DFT results

formula & space group & case & method & DFT-RPBE adsorption energy E$_{ads}$ of N [eV] & DFT-RPBE adsorption energy E$_{ads}$ of O [eV] & DFT-RPBE ΔΔE_ads(N − O) [eV] \\
\hline
Ni2OsIr2Pt & P4/mmm & (103) surface & RPBE & -0.45 & 0.35 & -0.80 \\